Calculated properties

## FrY(CO3)2 (space group C2/c)
r²SCAN results
energy of formation: -2.27 eV/atom

## BaHgSiSe4 (space group Ama2)
r²SCAN+rVV10 results
energy of formation: -1.05 eV/atom

## RhCu3Zn6 (space group P21/m)
r²SCAN results
energy of formation: -0.18 eV/atom

## AlZrBr7 (space group Pc)
r²SCAN+rVV10 results
energy of formation: -1.40 eV/atom

## Bi2NiSnO6 (space group P21/c)
r²SCAN+U results
energy of formation: -1.48 eV/atom

## V6Mo5Co (space group Immm)
r²SCAN results
energy of formation: -0.11 eV/atom

## Ca5Cu2Cd (space group I4/mcm)
r²SCAN results
energy of formation: -0.17 eV/atom

## Ca2Ir3ZnAl4 (space group P-4m2)
r²SCAN results
energy of formation: -0.69 eV/atom